## Au2AsBi (space group I-42d)
AM05 results
DOS within ~0.2 eV of E_F: 0.512 states/eV per atom

## TaSiAs (space group P3_112)
mBEEF results
remark: doubtful: the average over energy may be far from the value at the Fermi level itself, and can even change the other way
DOS within ~0.2 eV of E_F: 0.428 states/eV per atom

## NbRuIr2 (space group P4/mmm)
SCAN results
DOS within ~0.2 eV of E_F: 0.601 states/eV per atom
Fermi-surface average of v_F: 5.415 10⁵ m/s

## Ti3MoAl2 (space group P-3m1)
r²SCAN results
DOS within ~0.2 eV of E_F: 0.397 states/eV per atom

## Sc2ZrPd (space group P4/mmm), +1% biaxial strain in the (001) plane, other dimensions held
LAK results
DOS within ~0.2 eV of E_F: 1.051 states/eV per atom
Fermi-surface average of v_F: 3.051 10⁵ m/s

## PtNiF2 (space group R-3m)
LDA results
DOS within ~0.2 eV of E_F: 0.804 states/eV per atom
Fermi-surface average of v_F: 2.423 10⁵ m/s
DOS spin polarization near E_F: 3.11 %
largest local magnetic moment (spin contribution): 1.563 μB

## VNiGe (space group P-6m2), +4.5% shear strain between [0001] and [1-100]
SCAN results
DOS within ~0.2 eV of E_F: 0.998 states/eV per atom
Fermi-surface average of v_F: 1.900 10⁵ m/s

## LaAuGa (space group P6_3/mmc)
r²SCAN results
DOS within ~0.2 eV of E_F: 0.609 states/eV per atom

## Ru2PtNiAl4 (space group P4mm)
BLYP+SOC results
DOS within ~0.2 eV of E_F: 0.391 states/eV per atom

## WIr5 (space group Amm2), +1.2% biaxial strain in the (100) plane
r²SCAN results
DOS within ~0.2 eV of E_F: 0.767 states/eV per atom
E_strain: 8.516 meV atom⁻¹
average in-plane stress (tensile positive): 7.841 GPa

## Hf2FeMg (space group P4/mmm)
PBEsol+SOC results
DOS within ~0.2 eV of E_F: 1.092 states/eV per atom

## D022 zirconium trialuminide (space group I4/mmm)
r²SCAN results
DOS within ~0.2 eV of E_F: 0.320 states/eV per atom
Fermi-surface average of v_F: 6.405 10⁵ m/s
G_Hill: 90.93 GPa
VRH-averaged elastic modulus E: 213.9 GPa
elastic modulus C11: 200.4 GPa
elastic modulus C12: 91.97 GPa
observed: ZrAl3 (tetragonal, I4/mmm): Young's modulus = 196 GPa